With r²SCAN, we obtain for MgCdZn4O6 [P3, no. 143] (-1.5% (0001) biaxial strain) a calculated direct gap Eg,dir of 1.341 eV. With AM05, we obtain for BaCaAl4Se4Te4 [C222] (+1.5% uniaxial strain along [010], other dimensions held) a calculated Eg of 2.29 eV. With WC, we obtain for KAg3ZnC6N6 [P312] (on the lattice of KAg3CdC6N6) a calculated direct gap Eg,dir of 2.829 eV. Calculations on Ta2Cr3Fe [R-3m, no. 166] with PET-OMat-S (machine-learned potential) yield an elastic constant C44 of 70.55 GPa, a Poisson's ratio (Hill) of 0.361, a polycrystalline longitudinal sound velocity of 5.226 km s⁻¹, a transverse sound velocity vt of the polycrystalline aggregate of 2.439 km s⁻¹ and an elastic Debye temperature θD of 342.6 K. With HLE17, we obtain for L12 TiRh3 (shear strain of +1.8% between the [110] and [001] directions) a N(E) within ~0.2 eV of EF of 0.996 states/eV per atom and an average Fermi velocity of 3.822 10⁵ m/s. With r²SCAN, we obtain for W9Cu [Cmmm] a N(E) within ~0.2 eV of EF of 0.445 states/eV per atom. Calculations on Pt4P2O9 [Pnma, no. 62] with r²SCAN yield a harmonic average of the effective mass of holes over crystal directions of 1.628 m₀. Calculations on NiAl [R-3m] with SCAN (remark: doubtful: it includes the strain energy of another functional's geometry) yield a total energy with respect to the CsCl structure type of 313.0 meV/atom. Calculations on RbBeP [P63/mmc] with MACE-MPA-0 (machine-learned potential) yield a volume of 22.6 Å³ per atom. As measured, unstrained Ti3Al (P63/mmc) has a band gap of 0 eV (metallic, no gap). With HSE, we obtain for trititanium aluminide [P6_3/mmc, no. 194] ((10-10)-plane biaxial strain: +2.4%, cell clamped out of plane) a calculated Eg of 0.00 eV. With GGA-PBEsol, we obtain for Mg2SSe [I4_1/amd, no. 141] a volume of 18.8 Å³ per atom. Calculations on VSi2C3 [Cmc2_1, no. 36] (Cmc21-ordered, unlike-pair fraction 56%) with GGA-PBEsol yield a volume of 10.8 Å³ per atom.